* an N vacancy near the interface of SiO2 on Si3N4, 3.1 Å into the amorphous Si3N4 from interface 1, at a site bonded to 3 Si: HISS (remark: one site in one model; the glass itself may hold the carrier; the same calculation in HSE06 missed its lab check) (+3/+1) charge transition level above the a-Si₃N₄ VBM 0.86 eV